Simulation summary

- Mg4MnNi7 (C2221), middle pair: HISS (remark: doubtful: it includes the strain energy of another functional's geometry) pair interaction energy (negative = attractive) 3.769 eV
- Cd1 Hg1 Te3 Zn1 (P3m1), (11-20) surface plane, 4.5 Å slab: HSE06@PBE theoretical minimum vertical band gap 2.488 eV
- ordered AlP0.5Sb0.5 (Fdd2): DFT (PBEsol) (remark: doubtful) CBM effective mass 0.32 m_0
- O7 Se1 Te2 (Pmn21): r2SCAN+D3(BJ) average volume per atom 15.2 Å^3/atom